BFI + F channel of gas-phase BF2I dissociation by CCSD(T)//ωB97X-D3(BJ) (remark: not checked against measurements) => BDE at 0 K 7.09 eV
TaCl3(OH) + Cl channel of gas-phase TaCl4(OH) dissociation by B2GP-PLYP-D3(BJ)//ωB97X-D3(BJ) (remark: not checked against measurements) => BDE at 0 K 3.91 eV
AlFCl + H channel of gas-phase AlHFCl dissociation by PBE0-D3(BJ)//ωB97X-D3(BJ) (remark: not checked against measurements) => BDE at 0 K 3.39 eV
gas-phase dissociation Mo(NtBu)2Cl → Mo(NtBu)2 + Cl by B2GP-PLYP-D3(BJ)//ωB97X-D3(BJ) (remark: not checked against measurements; spin-contaminated; a ground state's spin is unsure) => BDE at 0 K 4.81 eV
bond scission in a free Rh(CO)(NO) molecule to form Rh(NO) and CO by B2GP-PLYP-D3(BJ)//ωB97X-D3(BJ) (remark: not checked against measurements) => BDE at 0 K 1.83 eV
bond scission in a free Pt(CO)2 molecule to form Pt(CO) and CO by ωB97M-V//ωB97X-D3(BJ) (remark: not checked against measurements) => BDE at 0 K 1.97 eV
CFI2 + I channel of gas-phase CFI3 dissociation by r2SCAN-D4//ωB97X-D3(BJ) (remark: not checked against measurements) => BDE at 0 K 1.62 eV
gas-phase dissociation YEtCl2 → YCl2 + C2H5 by ωB97M-V//ωB97X-D3(BJ) (remark: not checked against measurements) => BDE at 0 K 2.85 eV